Simulation summary

Formula	Symmetry	System	Functional	Remark	Result
CuInSi2O6	R3	-	MACE-MPA-0 (machine-learned potential)	-	volume 10.2 Å³ per atom
LaGaSbBi	C2221	-	DFT (r2SCAN)	-	formation energy -0.76 eV per atom
AuAl8	I4/mmm	-	DFT (r2SCAN)	-	lattice constant a 8.489 Å; lattice constant c 3.976 Å; density 4.785 g/cm³; mean distance to the nearest neighbour 2.816 Å
stannite Cu2CdGeSe4	I-42m	-2% biaxial strain in the (001) plane	DFT (r2SCAN)	-	volume 22.8 Å³ per atom
ZrNbSe3Te	Pm	-3% biaxial strain in the (001) plane	DFT (r2SCAN)	-	calculated band gap 0.00 eV
Fe3Co2	P-3m1	-	DFT (r2SCAN)	-	density of states within about 0.2 eV of the Fermi level 0.295 states/eV per atom; spin polarisation near the Fermi level -34.40 %; largest spin moment on one atom 2.993 μB
DyTlSe2	R-3m	-	hybrid DFT (HSE06)	doubtful: the run may have ended in a false, metastable or unconverged electronic or spin state	density of states within about 0.2 eV of the Fermi level 0.773 states/eV per atom; spin polarisation near the Fermi level -93.62 %; largest spin moment on one atom 4.843 μB
C12H9NOS2	P21/c	at 1 GPa	HSE06+D3	-	electron effective mass 3.53 electron masses
Zn2GeSiN4	I-4	-	PET-OMAD-S (machine-learned potential)	-	bulk modulus 189 GPa
Fe2Ru9Au	P4/mmm	-	PBEsol+SOC	-	magnetic moment 0.10 μB per atom
MgGa2SiAs4	C2	-	PET-OMAD-S (machine-learned potential)	-	volume 23.1 Å³ per atom
La3TaS7	Cmcm	-	DFT (r2SCAN)	doubtful	hole mass (harmonic mean over directions) 1.424 m_e